Computed values

| compound | symmetry | theory | remark | result |
|---|---|---|---|---|
| hexagonal NiAuCo₂As₂ | P-62m, hexagonal | LDA | doubtful: the average over energy may be far from the value at the Fermi level itself, and can even change the other way | density of states within about 0.4 eV of the Fermi level 0.931 states/eV per atom |
| monoclinic TiZr₅N₆ | C2/m, monoclinic | LDA | - | energy of formation -2.2 eV per atom |